DFT results

Crystal; System; Functional; Remark; Result
clean Mo(110); "reaction Hf(NMe2)4 → C8H23HfN4* + H* (by C-H scission; Hf(NMe2)4 = tetrakis(dimethylamido)hafnium) at a full inhibitor layer of (dimethylamino)trimethylsilane (bound by SiMe3(NMe2) → SiC5H14N* + ½ H2; 2.0 per nm²), in-plane cell area 1.54 nm², pressure of the gas 10 Pa"; transition-state theory on r2SCAN+rVV10; "not checked against measurements; an unconfirmed saddle; assumes that the H is carried off; the inhibitors move aside, over an unknown barrier; with estimated vibrations"; "common logarithm of the net per-site reaction rate in s⁻¹ at 150 °C, competition from other reactions ignored -9.8; common logarithm of the net per-site reaction rate in s⁻¹ at 250 °C, competition from other reactions ignored -9.1; common logarithm of the net per-site reaction rate in s⁻¹ at 350 °C, competition from other reactions ignored -8.6"
bare TiN(100); ordered monolayer of the phosphonic acid C12H27O3P (R-PO(OH)2 → RPO3* + H2, R = dodecyl); optB88-vdW on rev-vdW-DF2 geometries; "not checked against measurements; a small difference, which magnifies errors"; "energy change per molecule added on taking the packing density from 3.20 to 3.74 per nm² (negative if energy is released) -2.5 eV; energy change per molecule added on taking the packing density from 3.74 to 4.48 per nm² (negative if energy is released) -3.5 eV"
gas-phase silylation Ru(CH3)Cp(CO)2 + Si2H6 → Ru(SiH3)Cp(CO)2 + SiH3CH3; -; ωB97X-D3(BJ); -; "reacting Ru-C bond length in reactant 1 2.12 Å; MBO(Ru–C) for the reacting bond in the first reactant 0.94; Hirshfeld charge q_Ru in reactant 1 0.33 e; reacting Si–Si bond distance in reactant 2 2.33 Å; Si–Si Mayer BO (reacting bond of reactant 2) 0.95; Hirshfeld charge q(Si) at the reaction centre of the second reactant 0.2 e"
α-In2Se3 monolayer; at -4% biaxial strain, in a form with sixfold metals and the middle anion moved towards a lower metal, on the polar form's lattice; DFT-PBEsol; not checked against measurements; relative energy with respect to the polar structure -102.73 meV per 5-atom cell
InGaZnO4 with an amorphous structure; "Zn atom (bonded to 4 O; 3.94 Å from the defect) at interstitial H (charge +1; as a hydroxyl; nearest metals Zn at 2.2 Å, Ga at 2.4 Å, In at 2.7 Å, Ga at 2.8 Å and In at 2.9 Å)"; HSE06 on r2SCAN geometries; "such values missed their lab check; a learned potential made the glass"; ⁶⁷Zn quadrupolar coupling constant C_Q -13.9 MHz
P21/c ZrO2 doped with 12.5% Ge on cation sites, the dopants filling adjacent cation planes in turn perpendicular to the b axis of the polar phase; unstrained Zr28Ge4O64 supercell; r2SCAN+rVV10; the monoclinic phase is strongly distorted; "Ge effective coordination number 4.8; average first-shell bond length of Ge 1.860 Å; Zr effective coordination number 6.5; average first-shell bond length of Zr 2.131 Å; O effective coordination number 3.1; average first-shell bond length of O 2.085 Å"
hexagonal GaN; Ga_N center, total spin moment of 2 μB in the 0 charge state and 1 μB in the -1 charge state; DFT-HSE06; "from an extrapolated curve; such barriers missed their lab check, and real ones can be far lower"; "classical electron trapping barrier from configuration-coordinate potential energy curves, defect charge 0 before capture 0.00 eV; classical h⁺ capture barrier (CCD curve crossing, q_initial = -1) 2.15 eV"
the transition state of the gas-phase ligand exchange NbI5 + Si2H6 → NbHI4 + SiH3SiH2I; singlet path; ωB97X-D3(BJ); -; "imaginary-mode wavenumber (magnitude) 142 cm⁻¹; Nb–Si bond length (additional bond between the reactants) 3.33 Å; Mayer bond order (MBO) of the additional Nb–Si bond linking the reactants 0.22; net Hirshfeld charge on the first reactant moiety 0.08 e"
out-diffusion of carbon at the (110) face of niobium; initial state: most stable subsurface site down to 2.15 Å, final state: most stable surface site, 1.6 C atoms nm⁻²; rev-vdW-DF2 + harmonic transition-state theory; -; "log₁₀[k(200 °C)/s⁻¹] 0.8; log₁₀[k(300 °C)/s⁻¹] 3.0; log₁₀[k(400 °C)/s⁻¹] 4.5"
lone Mo adatom on the Zn-alloyed Cu(100) surface, with Zn in 25% of top-layer sites; -; r2SCAN+rVV10; "not checked against measurements; the added element's arrangement is assumed"; "hopping diffusion barrier E_hop along the lowest-barrier direction 0.476 eV; activation barrier for atomic exchange between the adatom and the surface layer 0.742 eV"
α-cristobalite SiO2(101) with 4.9 single silanols per nm², after replacing 3.7 OH per nm² by F; reaction OH(surface) + HF(g) → F(surface) + H2O(g), cell area 1.63 nm²; rev-vdW-DF2//r2SCAN+rVV10; not checked against measurements; "mean energy change of the reaction on going from zero to this coverage -0.31 eV; avg. reaction energy, initial coverage 2.5 nm⁻², final coverage as stated -0.30 eV"
H2S adsorbed on fluorinated rutile TiO2(110), with 5.2 terminal F and 5.2 bridging F per nm²; coverage 0.87 per nm², intact; rev-vdW-DF2//r2SCAN+rVV10; "not checked against measurements; the gap nearly closes, so it's sensitive to the cell and method; depends on the slab's thickness; the surface is metastable, as it has a lower form"; adsorption energy, negative when adsorption is favourable -0.21 eV
Co(CO)(NO) adsorbed on Co/Si-terminated CoSi(100); -; rev-vdW-DF2; -; intra-adsorbate N–O bond length 1.20 Å
gaseous Sn(O)H⁺; singlet, rearranged, cation of: hydridooxotin; ωB97X-D3(BJ); -; "internuclear separation R(Sn–O) 1.860 Å; internuclear separation R(Sn–H) 2.821 Å; θ_H-Sn-O 1 degrees"
clean Ru(0001); band of the symmetric C-H stretch of CH3 bonded to C (one mode per cell) at the reacting site before the step Et* + H* → C2H6 (earlier: C2H6 dissociates at a bond to H), simulation cell of 1.0 nm²; rev-vdW-DF2; -; mean bond length ⟨r⟩ of the stretching bonds 1.104 Å
gas-phase reaction [Li(NEtMe)]2 → 2 Li(NEtMe); -; a collision-limit estimate on ωB97M(2)//PBE0-D3(BJ); not checked against measurements; "log10 of the upper-bound first-order rate constant (s⁻¹) in the high-pressure limit at 200 °C -5.4; log10 of the upper-bound first-order rate constant (s⁻¹) in the high-pressure limit at 300 °C -1.0; log10 of the upper-bound first-order rate constant (s⁻¹) in the high-pressure limit at 400 °C 2.0"